First-principles data

With TASK, we obtain for ordered Ba0.75Sr0.25O (Cmmm, #65) a hole mass (harmonic mean over directions) of 0.974 m_e.
With HSE06 hybrid DFT, we obtain for ZnCdIn2Ga2Se4Te4 (C2, #5) a formation energy of -0.61 eV/atom.